Crystal, System, Functional, Restoring force on Cl at 10.17 fs [eV/Å], Restoring force on Cl at 22.44 fs [eV/Å], Restoring force on Cl at 35.64 fs [eV/Å], Restoring force on Cl at 53.24 fs [eV/Å], Restoring force on Cl at 77.44 fs [eV/Å]
dimerized Si(100) (2×1) precovered with one H per dimer atom and loaded with an additional 0.8 HCl per nm², "recoil ejection of Cl from the surface, 1.18 nm² slab at 0 K, outermost Cl with 1 bond to substrate Si, launched at 5.014 eV along the outward normal, single run", r2SCAN molecular dynamics, 2.49, 2.25, 1.82, 1.13, 0.46